DFT results

## ZrTiGe2O8 (Immm, no. 71), at 5 GPa
SCAN0 results
calculated band gap: 4.33 eV